Simulation summary

With PBEsol, quasi-harmonic to first order, we obtain for hexagonal Hf2Zr3Ir3N (space group P6_3/mcm) a mean linear thermal expansivity at 300 K calculated with the PBEsol functional of 9.1 ppm/°C, an average linear thermal expansion coefficient from 300 to 1000 K calculated with PBEsol of 9.6 ppm/°C, a PBEsol Grüneisen parameter γ at 300 K of 2.30 and an isochoric thermal pressure coefficient at 300 K calculated with the PBEsol functional of 5.44 MPa/K.
With PBEsol, quasi-harmonic to first order, we obtain for SmTcPO (space group P4/nmm) a mean linear thermal expansivity at 300 K calculated with the PBEsol functional of 7.5 ppm/°C, an average linear thermal expansion coefficient from 300 to 1000 K calculated with PBEsol of 8.3 ppm/°C and a PBEsol Grüneisen parameter γ at 300 K of 1.10.
Calculations on orthorhombic LaRuGeSi (space group Cmcm) with PBEsol, quasi-harmonic to first order yield a mean linear thermal expansivity at 300 K calculated with the PBEsol functional of 8.8 ppm/°C, an average linear thermal expansion coefficient from 300 to 1000 K calculated with PBEsol of 9.3 ppm/°C and a PBEsol Grüneisen parameter γ at 300 K of 1.48.
Calculations on V-phase Sc2AlSi2 with PBEsol, quasi-harmonic to first order yield a mean linear thermal expansivity at 300 K calculated with the PBEsol functional of 10.5 ppm/°C, an average linear thermal expansion coefficient from 300 to 1000 K calculated with PBEsol of 11.6 ppm/°C and a PBEsol Grüneisen parameter γ at 300 K of 1.55.
With PBEsol, quasi-harmonic to first order, we obtain for thiospinel CuHf2S4 a mean linear thermal expansivity at 300 K calculated with the PBEsol functional of 7.8 ppm/°C, an average linear thermal expansion coefficient from 300 to 1000 K calculated with PBEsol of 8.6 ppm/°C, a PBEsol Grüneisen parameter γ at 300 K of 1.21 and an isochoric thermal pressure coefficient at 300 K calculated with the PBEsol functional of 2.39 MPa/K.
Calculations on cubic CuSe (space group F-43m) with PBEsol, quasi-harmonic to first order yield a mean linear thermal expansivity at 300 K calculated with the PBEsol functional of 4.7 ppm/°C, an average linear thermal expansion coefficient from 300 to 1000 K calculated with PBEsol of 5.6 ppm/°C, a PBEsol Grüneisen parameter γ at 300 K of 0.56 and an isochoric thermal pressure coefficient at 300 K calculated with the PBEsol functional of 1.13 MPa/K.
Calculations on orthorhombic SrPd5P3 (space group Cmcm) with PBEsol, quasi-harmonic to first order yield a mean linear thermal expansivity at 300 K calculated with the PBEsol functional of 12.6 ppm/°C, an average linear thermal expansion coefficient from 300 to 1000 K calculated with PBEsol of 13.3 ppm/°C, a PBEsol Grüneisen parameter γ at 300 K of 2.20 and an isochoric thermal pressure coefficient at 300 K calculated with the PBEsol functional of 5.15 MPa/K.
With PBEsol, quasi-harmonic to first order, we obtain for tetragonal Tm4IrHg2Cd (space group P4/mmm) a mean linear thermal expansivity at 300 K calculated with the PBEsol functional of 14.0 ppm/°C, an average linear thermal expansion coefficient from 300 to 1000 K calculated with PBEsol of 14.2 ppm/°C, a PBEsol Grüneisen parameter γ at 300 K of 2.05 and an isochoric thermal pressure coefficient at 300 K calculated with the PBEsol functional of 3.83 MPa/K.